We ran HSE06-D3(BJ)//r2SCAN+rVV10 on the reaction OH* + BuSH → SBu* + H2O (BuSH = butanethiol) on Cu2O(100) model of the Cu native oxide, with 5.6 bridging OH sites per nm² (slab cell with a surface area of 1.43 nm²) (remark: r2SCAN+rVV10 missed its lab check on barriers) and found that its activation barrier (from the adsorbed state) is 0.65 eV and its transition-state energy (relative to the separated reactants) is -0.21 eV.

We ran HSE06-D3(BJ)//r2SCAN+rVV10 on the etch step (*N)3SiF + H2O(g) → (*N)2SiF(OH) + *NH (H2O breaking the Si-N back bond) on amorphous Si3N4 with 4.3 NH2 and 4.3 NH per nm² (at a site where one Si atom starts bonded to F at 1.59, N at 1.73, N at 1.76, N at 1.78 Å, 1.16 nm² cell) (remark: r2SCAN+rVV10 missed its lab check on barriers; its edge-sharing tetrahedra may be unusually reactive; one patch of a glass that a learned potential made; one site of one small amorphous model; the surface is metastable, as it has a lower form) and found that its activation barrier (from the adsorbed state) is 1.06 eV, its transition-state energy (relative to the separated reactants) is 0.43 eV and its reverse barrier is 1.98 eV.

When the reaction Si-F + H2 → Si-H + HF of one molecule with one Si-F bond in fluorine-doped silicate glass (SiOF) with 7 at% F (Si36F8O68 supercell) (at the bond giving the lowest saddle point located) is calculated with r2SCAN+rVV10 (remark: barely checked against measurements; the glass is a bond-switching model; probably about 0.2 eV too low, to judge by coupled cluster on molecules), the activation barrier (from the molecule's lowest state beside the bond) is 2.58 eV.

When the reaction O-H* + Ru(chd)(CO)3 → O-Ru(CO)3(chd·H)* (Ru(chd)(CO)3 = tricarbonyl(1,3-cyclohexadiene)ruthenium) on O-terminated TiN(111) with 1 ML O on the sites of the next N layer and H on 1/3 of the O atoms (slab cell with a surface area of 0.93 nm²) is calculated with r2SCAN+rVV10 (remark: this method missed its lab check on barriers), the activation barrier (from the adsorbed state) is 2.29 eV and the transition-state energy (relative to the separated reactants) is 1.39 eV.

When the reaction SiPh(OMe)3 → C9H13O3Si* + H* (by C-H scission; SiPh(OMe)3 = trimethoxy(phenyl)silane) on bare W(110) (1.13 nm² cell) is calculated with RPBE//r2SCAN+rVV10 (remark: r2SCAN+rVV10 missed its lab check on barriers; crowded by its periodic images), the activation barrier (from the adsorbed state) is 0.91 eV and the transition-state energy (relative to the separated reactants) is -0.28 eV.

We ran rev-vdW-DF2//r2SCAN+rVV10 on the reaction ZrCl4 → ZrCl3* + Cl* (dissociative adsorption) on bare Si(100), with buckled dimers (p(2×2)) (lateral cell size 1.18 nm²) (remark: r2SCAN+rVV10 missed its lab check on barriers; a higher saddle may lie on the way; the saddle covers only a later part of the step) and found that its activation barrier (from the adsorbed state) is 0.07 eV, its transition-state energy (relative to the separated reactants) is -1.50 eV, its reverse barrier is 0.06 eV and its overall barrier (largest rise from any state to a later one) is 0.07 eV.

When the reaction Si2H6(g) → SiH3* + SiH3* (dissociative adsorption) at the two atoms of one dimer (bare Si and bare Si) on H-precovered Si(001)-(2×1), reaction site excepted, with one Sb atom in the subsurface directly under the site (lateral cell area of 2.36 nm²) is calculated with HSE06-D3(BJ)//r2SCAN+rVV10 (remark: r2SCAN+rVV10 missed its lab check on barriers; a lower path may exist), the activation barrier (from the adsorbed state) is 1.58 eV, the transition-state energy (relative to the separated reactants) is 0.93 eV, the reverse barrier is 2.74 eV and the overall barrier (largest rise from any state to a later one) is 1.58 eV.

We ran r2SCAN+rVV10 on the etch step (*Si)2GeF2 + HF(g) → (*Si)GeF3 + *SiH (HF breaking the Ge-Si back bond; once the site has reacted with 1 HF) on Si0.5Ge0.5(100)-(2×1) with its dimer atoms each bearing one H (initial Ge site coordination: 2 F at 1.74/1.76 Å + 2 Si at 2.39/2.39 Å, A_cell = 1.22 nm²) (remark: this method missed its lab check on barriers; one random arrangement of the alloy) and found that its activation barrier (from the adsorbed state) is 1.89 eV, its transition-state energy (relative to the separated reactants) is 1.43 eV and its reverse barrier is 1.77 eV.

We ran r2SCAN+rVV10 on the reaction O-Hf(NEtMe)3* → O-Hf(NEtMe)(NMeCHMe)* + HNEtMe (hydrogen transfer between ligands; following O-H* + Hf(NEtMe)4 → O-Hf(NEtMe)3* + HNEtMe; the grafted Hf is bonded to two O of the surface) on hydroxylated monoclinic HfO2(-111), with 2.3 terminal OH and 2.3 bridging OH per nm² (1.31 nm² cell) (remark: not checked against measurements) and found that its activation barrier (from the start of the path) is 1.59 eV, its reverse barrier (from the adsorbed products) is 0.43 eV and its overall barrier (largest rise from any state to a later one, desorption included) is 2.36 eV.

When the etch step *ReO3 + *Cl → ReO3Cl(g) (the Re is an adatom, and takes Cl from the terrace) on Re(0001) with 3.8 Cl/nm² on the terrace (A = 1.05 nm² per surface cell) is calculated with r2SCAN+rVV10 (remark: not checked against measurements; a higher saddle may lie on the way; other bonds change too), the activation barrier is 1.63 eV, the reverse barrier (from the adsorbed products) is 1.43 eV and the overall barrier (largest rise from any state to a later one, desorption included) is 4.33 eV.

When the etch step (*Ge)(*GeH)2GeH + H2(g) → (*Ge)(*GeH)GeH2 + *GeH2 (H2 breaking the Ge-Ge chain bond) on Ge(110), with one H on each top Ge atom (1.36 nm² cell) is calculated with HSE06-D3(BJ)//r2SCAN+rVV10 with a ωB97M-V cluster correction (remark: r2SCAN+rVV10 missed its lab check on barriers), the activation barrier (from the adsorbed state) is 3.00 eV, the transition-state energy (relative to the separated reactants) is 2.96 eV and the reverse barrier is 2.12 eV.

We ran rev-vdW-DF2//r2SCAN+rVV10 on the reaction Hacac → acac* + H* (by O-H scission; Hacac = acetylacetone (enol)) on pristine Mo(110) (slab cell with a surface area of 1.12 nm²) (remark: r2SCAN+rVV10 missed its lab check on barriers) and found that its activation barrier (from the adsorbed state) is 0.61 eV and its transition-state energy (relative to the separated reactants) is -1.94 eV.

When the reaction O-H* + Mo(NtBu)2(NMe2)2 → O-Mo(NtBu)2(NMe2)* + HNMe2 (Mo(NtBu)2(NMe2)2 = bis(tert-butylimido)bis(dimethylamido)molybdenum) at a full inhibitor layer of aniline (bound by aniline + OH* → C6H6N* + H2O; 4.5 per nm²) on a-Al2O3 (7.2 OH/nm²) (slab cell with a surface area of 1.11 nm²) is calculated with rev-vdW-DF2//r2SCAN+rVV10 (remark: not checked against measurements; a surface atom is drawn up, over an unknown barrier; crowded by its periodic images; from a constrained structure, not a true saddle; one patch of a glass that a learned potential made; the slab has a lower form), the activation barrier (from the adsorbed state) is 10.88 eV.

We ran HSE06-D3(BJ)//r2SCAN+rVV10 on the etch step (*O)3Si(OH) + HBr(g) → (*O)3SiBr + H2O(g) (HBr replacing OH) on a-SiO2 with 4.1 OH/nm² (Si site with initial Si–O bond lengths of 1.59, 1.61, 1.64 and 1.65 Å, cell area 1.45 nm²) (remark: r2SCAN+rVV10 missed its lab check on barriers; a lower path may exist; one patch of a glass that a learned potential made; one site of one small amorphous model; the surface is metastable, as it has a lower form) and found that its activation barrier (from the adsorbed state) is 1.40 eV, its transition-state energy (relative to the separated reactants) is 0.92 eV, its reverse barrier (from the adsorbed products) is 0.61 eV and its overall barrier (largest rise from any state to a later one, desorption included) is 1.40 eV.

We ran RPBE//r2SCAN+rVV10 on the reaction CH3* + H* → CH4(g) (recombinative desorption) at two top atoms that surface each other across a trough (Ga-CH3 and N-H) on otherwise clean GaN(10-10) (1.32 nm² cell) (remark: r2SCAN+rVV10 missed its lab check on barriers) and found that its activation barrier is 1.51 eV and its reverse barrier (from the adsorbed products) is 0.82 eV.

When the reaction C5H4N* + H2O → pyridine + OH* at a full inhibitor layer of pyridine (bound by pyridine → C5H4N* + ½ H2; 4.7 per nm²) on pristine Cu(111) (slab cell with a surface area of 1.48 nm²) is calculated with optB88-vdW//r2SCAN+rVV10 (remark: r2SCAN+rVV10 missed its lab check on layers' densities and losses; a higher saddle may lie on the way), the activation barrier (from the adsorbed state) is 0.99 eV and the transition-state energy (relative to the separated reactants) is 0.67 eV.

We ran HSE06-D3(BJ)//r2SCAN+rVV10 on the reaction OH* + EtSH → SEt* + H2O (surface group's replacement) on hydroxylated hexagonal La2O3(0001), with 10.0 OH per nm² (1.20 nm² cell) (remark: not checked against measurements; a barrierless path may exist; a higher saddle may lie on the way; a lower path may exist; the product isn't quite the equation's; the saddle covers only a later part of the step) and found that its activation barrier (from an intermediate) is 0.07 eV, its transition-state energy (relative to the separated reactants) is -1.01 eV, its reverse barrier (from an intermediate) is 0.07 eV and its overall barrier (largest rise from any state to a later one, desorption included) is 0.60 eV.

When the reaction Cl(g) + H* → HCl(g) (abstraction by a radical) at a surface Si atom at a step's edge on hydrogen-passivated silicon (001) 2×1 surface having SB steps without rebonded edge atoms (lateral cell area of 4.73 nm²) is calculated with rev-vdW-DF2//r2SCAN+rVV10 (remark: r2SCAN+rVV10 missed its lab check on barriers; a barrierless path may exist; an electron probably moves on adsorption; other bonds change too; the surface has already gained unpaired spins), the activation barrier (from the adsorbed state) is 0.88 eV.

When the reaction O-H* + Hf(NMe2)4 → O-Hf(NMe2)3* + HNMe2 (first ligand exchange) on hydroxylated bixbyite In2O3(111), with 3.4 bridging OH per nm² (1.78 nm² cell) is calculated with HSE06-D3(BJ)//r2SCAN+rVV10 (remark: r2SCAN+rVV10 missed its lab check on barriers; a barrierless path may exist; a lower path may exist), the activation barrier (from the adsorbed state) is 0.20 eV, the transition-state energy (relative to the separated reactants) is -2.08 eV, the reverse barrier (from the adsorbed products) is 0.14 eV and the overall barrier (largest rise from any state to a later one, desorption included) is 0.33 eV.

We ran r2SCAN+rVV10 on the reaction SiMe2(NMe2)2 → SiMe2(NMe2)* + NMe2* (SiMe2(NMe2)2 = bis(dimethylamino)dimethylsilane) on hydroxylated m-ZrO2(-111) surface (4.5 bridging OH/nm²) (slab cell with a surface area of 1.33 nm²) (remark: this method missed its lab check on barriers; a lower path may exist; includes a rearrangement of the surface) and found that its activation barrier (from the adsorbed state) is 1.72 eV.

When the etch step *NiF + *F → NiF2(g) (the Ni is an adatom, and takes F from the terrace) on NiAl(110) with 1.1 F per nm² on its terrace (0.92 nm² cell) is calculated with rev-vdW-DF2//r2SCAN+rVV10 (remark: not checked against measurements; its electronic state is in doubt; the saddle may be that of another motion), the activation barrier is 0.20 eV.

We ran rev-vdW-DF2//r2SCAN+rVV10 on the reaction NH3(g) + H* → NH2* + H2(g) (exchange with a surface group; the two bonds swap partners) at a surface C atom on H-saturated 4H-SiC(000-1) (lateral cell area of 0.98 nm²) (remark: not checked against measurements) and found that its activation barrier (from the adsorbed state) is 4.54 eV, its transition-state energy (relative to the separated reactants) is 4.42 eV, its reverse barrier (from the adsorbed products) is 3.37 eV and its overall barrier (largest rise from any state to a later one, desorption included) is 4.54 eV.

We ran optB88-vdW//r2SCAN+rVV10 on the reaction N-H* + BCl3 → N-BCl2* + HCl on amorphous Si2N2O functionalized with NH2 at 1.7/nm², OH at 3.4/nm² and NH at 3.4/nm² (slab cell with a surface area of 1.18 nm²) (remark: r2SCAN+rVV10 missed its lab check on barriers; includes a surface proton's move; its edge-sharing tetrahedra may be unusually reactive; one patch of a glass that a learned potential made; the slab has a lower form) and found that its activation barrier (from the adsorbed state) is 0.78 eV.

When the reaction N-H* + MoF6 → N-MoF5* + HF on AlN(0001) with 75% of the surface Al atoms bearing NH2 and 25% bearing NH3 (slab cell with a surface area of 1.00 nm²) is calculated with HSE06-D3(BJ)//r2SCAN+rVV10 (remark: r2SCAN+rVV10 missed its lab check on barriers; a lower path may exist; a proton moves first, over the path's highest saddle; includes a surface proton's move; other bonds change too; the polar slab has an unscreened field), the activation barrier (from the adsorbed state) is 0.38 eV.

When the reaction MoO2Cl2 → MoO2Cl* + Cl* (dissociative adsorption) on bare GaAs(110) surface (lateral cell area of 1.35 nm²) is calculated with r2SCAN+rVV10 (remark: this method missed its lab check on barriers), the activation barrier (from the adsorbed state) is 0.25 eV, the transition-state energy (relative to the separated reactants) is -1.18 eV and the reverse barrier is 0.61 eV.

We ran RPBE//r2SCAN+rVV10 on the reaction GeH4(g) → GeH3* + H* (dissociative adsorption) at the two atoms of one dimer (bare Si and bare Si) on clean Si(001)-(2×1) with one Ga atom in the nearest equivalent top-layer site not bonded to the reaction site (lateral cell area of 2.36 nm²) (remark: r2SCAN+rVV10 missed its lab check on barriers) and found that its activation barrier (from the adsorbed state) is 0.34 eV, its transition-state energy (relative to the separated reactants) is 0.37 eV, its reverse barrier is 2.19 eV and its overall barrier (largest rise from any state to a later one) is 0.37 eV.

When the reaction PH3(g) → PH2* + H* (dissociative adsorption; PH2 goes to the Si atom and H to the Sn atom) at the two atoms of one dimer (bare Si and bare Sn) on unpassivated, adsorbate-free Si(001) surface, 2×1 (lateral cell area of 2.36 nm²) is calculated with HSE06-D3(BJ)//r2SCAN+rVV10 (remark: r2SCAN+rVV10 missed its lab check on barriers), the activation barrier (from the adsorbed state) is 1.27 eV, the transition-state energy (relative to the separated reactants) is -0.27 eV and the reverse barrier is 1.38 eV.

We ran PBE0-D3(BJ) on r2SCAN+rVV10 geometries on the reaction P-O + NH3 → P-NH2 + H-O of one molecule with one P-O bond in borophosphosilicate glass with three B and two P to 14 Si (modelled as Si28B6P4O75) (at one 1.58 Å bond picked for a low transition state and for a low product, with the attacked P bonded to 4 O, and the leaving O to 1 P and 1 Si at an angle of 122° to the bond) (remark: barely checked against measurements; the glass is a bond-switching model; other bonds change too; probably about 0.2 eV too low, to judge by coupled cluster on molecules; includes the molecule's move from another atom, where it may react more easily) and found that its activation barrier (from the molecule's lowest state beside the bond) is 2.01 eV.